Computed values

With RPBE, we obtain for Ir/Ir(111), single adatom at a B-type step with alternating Ir and Ru edge atoms (remark: the same calculation in r2SCAN+rVV10 missed its lab check on metal adatoms; the added element's arrangement is assumed) an adsorption energy at the step foot, relative to the free atom (negative = bound) of -5.727 eV. Calculations on a single Cu adatom at an A step (with a square microfacet), with Zn in every second site of its edge, of Cu(111) with RPBE (remark: the same calculation in r2SCAN+rVV10 missed its lab check on metal adatoms; the added element's arrangement is assumed) yield an adsorption energy at the step foot, relative to the free atom (negative = bound) of -2.816 eV. Calculations on a single Rh adatom at an A-type step on Rh(111) with Bi in every other edge site with RPBE (remark: the same calculation in r2SCAN+rVV10 missed its lab check on metal adatoms; the adatom is metastable, as it's lower once it enters or rearranges the surface; the added element's arrangement is assumed) yield an adsorption energy at the step foot, relative to the free atom (negative = bound) of -4.380 eV.